1. TiN (Fm-3m), randomly placed Ti vacancies, 5.8 per 100 lattice sites, or 12% of the Ti sites: LDA on PBEsol geometries N(EF) 0.30 states/(eV atom)
2. a-InGaZnO (In:Ga:Zn = 10:1:1), O atom (bonded to 4 In; 2.97 Å from the defect) at an O vacancy holding one H (charge +1; as H on metal; the missing O was bonded to 4 In; nearest metals In at 2.1 Å, In at 2.2 Å, In at 2.3 Å, In at 2.6 Å and In at 3.5 Å): r²SCAN (remark: such values missed their lab check; a learned potential made the glass) C_Q(¹⁷O) 2.08 MHz, EFG asymmetry parameter η 0.88
3. reaction SiN* → N* + Si* on Si-terminated MnP-type RhSi(011) (axes b < a < c): rev-vdW-DF2 dTS(N-Si), breaking bond 2.45 angstrom, absolute value of the transition-state imaginary frequency, frozen slab 213 cm⁻¹, q_Bader(ads) at the TS -1.12 e, zero-point energy contribution to the forward activation barrier -0.04 eV
4. the reaction CH2CHCCH2O* → CHCHCCH2O* + H* on Ru(10-15): r²SCAN+rVV10//rev-vdW-DF2 (remark: the same calculation in rev-vdW-DF2 missed its lab check) energy barrier for the surface reaction from the adsorbed initial state 0.24 eV
5. baddeleyite-type hafnia, defect pair of a vacant oxygen site and zirconium substituting for hafnium, at the O site with 3 Hf neighbors (average distance 2.08 Å), spin moment 0 μB in the +2 charge state and 1 μB in the +1 charge state: HSE06 double donor level (+2/+1) above Ev 3.60 eV, double donor level (+2/+1) below Ec 2.12 eV
6. amorphous In2O3, In atom (bonded to 6 O at 2.04 to 2.41 Å), defect-free, quenched sample 1: HSE06 on r²SCAN geometries (remark: such values missed their lab check, which had only other elements; a learned potential made the glass) ¹¹⁵In C_Q -296 MHz
7. aqueous acid attack by H₃O⁺ on cluster-modeled InP (InCl₂(H₂O)-PH₂) with hydrolytic In-P bond rupture, hydrolysis reaction, 3 additional explicit waters, etchant concentration 1 mol/L: B3LYP-D4/C-PCM (remark: this method missed its lab check; the metal has fewer neighbors than in many solids, so may react far more easily than its film; the metal may hold too few waters; ωB97M-V's barriers on metals are below measured ones) Gibbs free energy at 25 °C of the upper point relative to the lower point (points taken from the ωB97M-V barrier) 63.9 kJ/mol
8. one HCl molecule on free-standing monolayer h-BN with a ten-atom hole (two fused rings) whose 8 rim atoms each carry one H, the relaxed defect's two sides differ, and one is called the upper: r²SCAN+rVV10 (remark: r2SCAN+rVV10 missed its lab check on the few such cases measured) energy at the translocation transition state relative to the isolated gas species and membrane 0.187 eV, adsorption energy (in its physisorption well on the upper side, negative if bound) -0.240 eV, adsorption energy (in its physisorption well on the way out below, negative if bound) -0.242 eV, barrier to pass through the sheet from its physisorption well on the upper side 0.43 eV
9. solid copper (Fm-3m), etch reaction Cu(s) + 2 H(Me2amd)(g) → Cu(Me2amd)2(g) + H2(g) (Me2amd = N,N'-dimethylacetamidinate): r²SCAN+rVV10 ΔE_overall per atom removed 2.10 eV
10. crystalline LaF₃ (P-3c1), etch reaction LaF3(s) + CO(g) → LaF3(CO)(g): HSE06-D3(BJ)//r²SCAN+rVV10 (remark: only r2SCAN+rVV10 has a lab check's verdict) ΔE_overall per atom removed 4.07 eV
11. dissociation of adsorbed O₂ into 2 O adatoms on Si-terminated tetragonal MoSi₂(112) at an initial O coverage of 7.3 nm⁻², lateral cell area: 1.24 nm²: optB88-vdW//rev-vdW-DF2 (remark: not checked against measurements; the surface itself rearranges; the layer rearranges into a lower form than its reference; an adsorbed state may be short-lived; it may split as it lands; the layer has a lower arrangement that the search missed; may include a further rebuilding of the surface) reaction energy relative to isolated adsorbed species, without coadsorbate interactions -5.67 eV
12. a-SiO₂ (4.1 OH/nm²), reaction O-H* + HfCp2Cl2 → O-Hf(C5H5)2Cl* + HCl (HfCp2Cl2 = dichlorobis(cyclopentadienyl)hafnium), in-plane cell area 1.45 nm², pressure of the gas 10 Pa: transition-state theory on HSE06-D3(BJ)//r²SCAN+rVV10 (remark: r2SCAN+rVV10 missed its lab check on sticking probabilities; a lower path may exist; one patch of a glass that a learned potential made; the adsorbed and transition states count from slightly different forms of the surface; the slab has a lower form) Arrhenius activation energy at 250 °C, relative to the adsorbed state 0.97 eV, log10 of the rate constant from the adsorbed state in s⁻¹ at 250 °C 2.0
13. the gas-phase reaction HfEt4 → HfHEt3 + C2H4: PBE0-D3(BJ) absolute wavenumber of the transition state's imaginary normal mode 60 cm⁻¹, dTS(C-H), breaking bond 2.149 angstrom, dTS(Hf-C), breaking bond 2.626 angstrom, interatomic distance between hafnium and hydrogen in the transition state, for the bond that forms 1.871 angstrom
14. amorphous SiOCN with 11% H (modelled as Si40O40N18C10H14), one HF molecule: transition-state theory on PBE0-D3(BJ) on r²SCAN+rVV10 geometries (remark: not checked against measurements; the glass is a bond-switching model; for the intact gas, which may also react with the glass; uncertain by an order of magnitude or more; a real film may be far more permeable; in some cells one of the path's saddles is unconfirmed, so the barrier may be too low, or the gas only turns or shifts at the saddle) 5-cell median of log₁₀ permeability at 200 °C in the dilute limit, with permeability in mol·m/(m²·s·Pa) -12.8, 5-cell median of log₁₀ permeability at 400 °C in the dilute limit, with permeability in mol·m/(m²·s·Pa) -13.0
15. gas-phase reaction PH2Br → PH + HBr: ωB97M-V//PBE0-D3(BJ) (remark: not checked against measurements) ΔH(298 K) of reaction 236.7 kJ/mol, Gibbs free energy of reaction at 298 K and 1 bar 199 kJ/mol, Gibbs free energy of reaction at 500 K and 1 bar 173 kJ/mol, Gibbs free energy of reaction at 700 K and 1 bar 146 kJ/mol
16. bare Mo(110), reaction Mo(CO)6 → Mo(CO)5* + CO* at a full inhibitor layer of 2,2,6,6-tetramethyl-3,5-heptanedione (enol) (bound by Hthd → C11H19O2* + ½ H2; 1.3 per nm²), 1.54 nm² cell, gas at 10 Pa: transition-state theory on r²SCAN+rVV10 (remark: not checked against measurements; from a constrained structure, not a true saddle; the rate leaves out the wait in a deeper state, so may be far too fast; the top may be a constrained point on the way into the layer; with estimated vibrations) log10(r_net / s⁻¹) per site at 150 °C, competing reactions neglected 3.3, log10(r_net / s⁻¹) per site at 250 °C, competing reactions neglected 2.3, log10(r_net / s⁻¹) per site at 350 °C, competing reactions neglected 1.7
17. hexagonal lanthana, defect pair of the hydrogen interstitial and germanium substituting for lanthanum, most stable configuration of each charge state: HSE06 (remark: not checked against measurements) Ω_rel for q = +2 with EF at the valence-band maximum 5.0 Å^3, relaxation volume of the defect with charge +2, electron chemical potential at the CBM 6.7 Å^3, slope of defect formation energy vs. (001) biaxial tensile strain, charge state +2, Fermi level at VBM 185 meV/%, lowest slope of formation energy vs. tensile strain among defect orientations, uniaxial stress along [100], charge +2, Fermi level at the valence band maximum -5 meV/%, max ∂E_form/∂ε for [100] uniaxial stress, tension positive, maximum taken over orientations, charge state q = +2, εF = VBM 51 meV/%
18. arsenic selenide (C2/m), antimony substituting for selenium, 4i lattice site, nearest-neighbour shell of 3 As atoms, mean separation 2.58 Å: r²SCAN+rVV10 with HSE06 band edges (remark: this method missed its lab check) transition level (+1/-1) above Ev 0.32 eV, transition level (+1/-1) below Ec 0.74 eV
19. Zn and Si co-doped wurtzite AlN (4.17% and 4.17% of cation sites, respectively), fully relaxed, one Al₄₄Zn₂Si₂N₄₈ SQS, lowest unconstrained polarization switching pathway found for 48 f.u.: LDA (remark: not checked against measurements) polarization switching barrier 93.6 meV per formula unit
20. Si at the Mo(110)/Ti(0001) coincidence interface, solute coverage 1 atom per 1.05 nm², 15:14 coincidence cell, 0.4° rotation, Ti strained 1.4% and -0.6%: RPBE (remark: not checked against measurements; an idealized interface, with no sites tried inside the Ti; the partner has distorted) minimum segregation energy over all sites, relative to a substitutional site in bulk Mo (negative if bound) -1.13 eV
21. loss of one Cl ligand from Al(N(CH₃)₂)Cl₂* to form Al(N(CH₃)₂)Cl* and Cl* on Al₃Ti(110) with Al termination: harmonic transition-state theory on r²SCAN+rVV10//rev-vdW-DF2 (remark: the same calculation in rev-vdW-DF2 missed its lab check on barriers) log10(k1/s⁻¹), forward step, T = 200 °C 9.8, log10(k1/s⁻¹), forward step, T = 300 °C 10.3, log10(k1/s⁻¹), forward step, T = 400 °C 10.7, log10 of the reverse reaction rate per site in s⁻¹ at unit coverages and 300 °C 11.8, log10 of the reactive sticking coefficient at 300 °C 0.0
22. one Mo atom on a free-standing trigonal-prismatic (1H) TaS₂ monolayer missing one S atom from its upper face: RPBE on rev-vdW-DF2 geometries (remark: not checked against measurements) trans-sheet penetration energy barrier measured from the deepest adsorption or binding site 2.29 eV
23. copper(I) oxide (Pn3̄m), defect pair of the hydrogen interstitial and a vacant copper site, most stable configuration of each charge state: HSE06 (remark: not checked against measurements) change in defect formation energy at -1.5% volumetric strain under hydrostatic deformation, charge state 0 -144 meV, change in defect formation energy at +1.5% volumetric strain under hydrostatic deformation, charge state 0 93 meV, formation energy relative to the unstrained crystal at -2% biaxial strain in the (001) plane, most stable orientation, defect charge 0 -48 meV, formation energy relative to the unstrained crystal at +2% biaxial strain in the (001) plane, most stable orientation, defect charge 0 44 meV, change in defect formation energy at -1% strain under uniaxial stress along [110] for charge state 0, most favorable orientation -16 meV, change in defect formation energy at +1% strain under uniaxial stress along [110] for charge state 0, most favorable orientation 0 meV
24. CuAl2 (I4/mcm), interstitial Cu, in an open site, not as a dumbbell, lowest such form found: r²SCAN + dilute-defect thermodynamics with r²SCAN vibrations (remark: not checked against measurements) log10 of the equilibrium defect concentration per lattice site at 400 °C in the stoichiometric crystal -8.0, log10 ceq (per lattice site) at 400 °C, Al-rich by 0.2 at.% -9.4, log10 ceq (per lattice site) at 400 °C, Cu-rich by 0.2 at.% -6.6
25. amorphous In-Ga-Zn oxide (In:Ga:Zn = 2:3:1), O atom (bonded to 2 Ga; to 2 Ga and 1 Zn without the defect; 2.51 Å from the defect) at an O vacancy holding two H (charge 0; as two H on metals; the missing O was bonded to 1 In and 2 Ga; nearest metals Ga at 1.8 Å, In at 2.1 Å, Ga at 2.5 Å, Zn at 3.3 Å and Ga at 3.4 Å): LAK on r²SCAN geometries (remark: such values missed their lab check; a learned potential made the glass) C_Q(¹⁷O) 4.48 MHz
26. Sn-doped SiGe (F-43m, 6.25% of Ge sites substituted, 1.5×10²¹ cm⁻³), neutral dopants arranged periodically in an ordered alloy, fixed undoped r2SCAN cell, without spin-orbit interaction: TASK on r²SCAN geometries (remark: not checked against measurements) rms electron–defect scattering matrix element of the dopant multiplied by supercell volume Ω, for q = 1.13 Å⁻¹ at 0.07 eV from the conduction band edge 23 eV Å³
27. one Ru atom on free-standing monolayer h-BN with a single B vacancy whose 3 rim atoms are replaced by O, where it lands: r²SCAN+rVV10 (remark: this method missed its lab check) distance of the atom from the monolayer mid-plane 1.83 angstrom
28. Rh/1T-HfS₂ monolayer (single adatom), surface reaction allowed: GGA-PBEsol (remark: the same calculation in r2SCAN+rVV10 missed its lab check; it reacts with the surface, and a lower structure may well be missing) −E_ads, relative to the free atom (positive for stable adsorption) 5.45 eV
29. Me-amd adsorbed on Ni-terminated δ-Ni2Si(100) (axes b < a < c), Me-amd: N,N'-dimethylacetamidinate: rev-vdW-DF2 (remark: this method missed its lab check) E_f [CH₄(g)/NH₃(g)/H₂(g) reference] 2.91 eV
30. bare, unpassivated (0001) surface of the α polymorph of Al₂O₃, Cl atom (bonded to Al of the surface) of reacted SiMeCl3 (split into CH3Cl2Si (on Al and O) and Cl (on Al)), adsorption density 0.73 nm⁻²: r²SCAN ΔSCF on r²SCAN+rVV10 geometries (remark: not checked against measurements; other products may be lower) core-level Cl 2p3/2 binding-energy shift (relative to Cl bonded to Si in gaseous SiMeCl3) -3.27 eV, initial-state part of the Cl 2p3/2 shift (relative to Cl bonded to Si in gaseous SiMeCl3) -2.50 eV, final-state (screening) part of the Cl 2p3/2 shift (relative to Cl bonded to Si in gaseous SiMeCl3) -0.77 eV
31. one W atom on free-standing monolayer 1H-WSe2 with one W vacancy: r²SCAN+rVV10 (remark: this method missed its lab check) E_ads at the most favorable site, referenced to the isolated atom, positive for binding 13.92 eV, formation energy at the most stable site, referenced to bulk W -5.56 eV, energy of the lowest-energy site referenced to the adatom on the pristine sheet -12.73 eV
32. low-density amorphous InGaZnO₄ (5.53 g/cm³), O atom (bonded to 2 In and 1 Ga; 1.93 Å from the defect) at an O vacancy (charge 0; the missing O was bonded to 2 In and 1 Ga; nearest metals Ga at 1.2 Å, In at 1.8 Å, In at 2.6 Å, Ga at 3.3 Å and Zn at 3.6 Å): r²SCAN (remark: not checked against measurements; a learned potential made the glass; with the core hole its sign may differ) ΔEB(O 1s, initial state) with respect to the pristine-film O average 0.05 eV, initial-state O 1s core-level binding energy shift relative to the same atom in the defect-free structure 0.07 eV